When Sn_i in amorphous Cu50Zr50 (relaxed from the largest voids, mean over sites) is calculated with RPBE on r²SCAN geometries (remark: not checked against measurements; a learned potential made the glass; other atoms move most in some hops), the solution energy at the saddle point of the lowest-barrier hop, relative to bulk Sn is 0.65 eV. When Be_i in amorphous Ru70Ta30 (relaxed from the largest voids, mean over sites) is calculated with RPBE on r²SCAN geometries (remark: not checked against measurements; a learned potential made the glass; some hops end in hardly any well), the solution energy at the saddle point of the lowest-barrier hop, relative to bulk Be is 0.65 eV.